Computed values

r²SCAN predicts that ThTc2Si2 (space group I4/mmm, no. 139) (species: Si) has a negative of the energy of reaction with solid silicon of 1.04 eV per Si atom and a first-step mass gain due to Si uptake of 2.3 %.